First-principles data

cobalt disilicide (CoSi2) (space group Fm-3m), fluorite-type structure, in uniaxial strain normal to (100), lateral lattice held
functional: r²SCAN
remark: run without spin, though a magnetic state lies lower at the highest stress; past the first instability in r2SCAN
separation of the neighboring silicon atoms pulled apart most under tensile loading to 27% strain: 3.374 Å
separation of the neighboring silicon atoms pulled apart most under tensile loading to 30% strain: 3.453 Å
separation of the neighboring silicon atoms pulled apart most under tensile loading to 33% strain: 3.533 Å
separation of the neighboring silicon atoms pulled apart most under tensile loading to 36% strain: 3.613 Å
separation of the neighboring silicon atoms pulled apart most under tensile loading to 39% strain: 3.692 Å
separation of the neighboring silicon atoms pulled apart most under tensile loading to 42% strain: 3.772 Å

silicon (Si) (space group Fd-3m), tensile axis ∥ [111], all other σ_ij = 0
functional: r²SCAN
separation of the neighboring silicon atoms pulled apart most under tensile loading to 0% strain: 2.356 Å
separation of the neighboring silicon atoms pulled apart most under tensile loading to 1% strain: 2.370 Å
separation of the neighboring silicon atoms pulled apart most under tensile loading to 2.5% strain: 2.394 Å
separation of the neighboring silicon atoms pulled apart most under tensile loading to 5% strain: 2.437 Å
separation of the neighboring silicon atoms pulled apart most under tensile loading to 7.5% strain: 2.485 Å
separation of the neighboring silicon atoms pulled apart most under tensile loading to 10% strain: 2.539 Å

molybdenum disilicide (MoSi2) (space group I4/mmm), C11b, shear along [1-11] on (110) superimposed on a constant 4 GPa hydrostatic pressure, remaining stresses relaxed, stress and strain zeroed at the hydrostatic state
functional: r²SCAN
length of the most stretched Si–Si bond at 0% shear strain: 2.610 Å
length of the most stretched Si–Si bond at 1.4% shear strain: 2.626 Å
length of the most stretched Si–Si bond at 3.5% shear strain: 2.652 Å
length of the most stretched Si–Si bond at 7% shear strain: 2.699 Å
length of the most stretched Si–Si bond at 10.5% shear strain: 2.750 Å
length of the most stretched Si–Si bond at 14% shear strain: 2.804 Å